In [I4/mmm] | PBEsol | elastic constant C44 7.89 GPa [observed: C44 6.53 GPa (bct, single crystal, 300 K)]
MgZn5O6 [Cm] | MACE-MPA-0 (machine-learned potential) | lowest optical phonon at the zone centre (negative if imaginary) 93.23 cm⁻¹
NbWTe4, freestanding sheet | LDA (remark: doubtful: the average over energy may be far from the value at the Fermi level itself, and can even change the other way) | density of states within about 0.2 eV of the Fermi level 0.684 states/eV per atom
Li2MnF5 [C2/c], +2% uniaxial strain along [010], other dimensions held | TPSS (remark: not the ground state) | largest spin moment on one atom 3.197 μB